Calculated properties

| compound | symmetry | theory | result |
|---|---|---|---|
| Pd5PtGe8 | P2/m | PBEsol | mean bond length at the Pt site for 8-fold coordination 2.617 Å; mean bond length at the Pd site for 8-fold coordination 2.603 Å |
| Cd4LaGd3Pd8 | Pm-3m | MACE-MPA-0 (machine-learned potential) | E_form -0.69 eV per atom |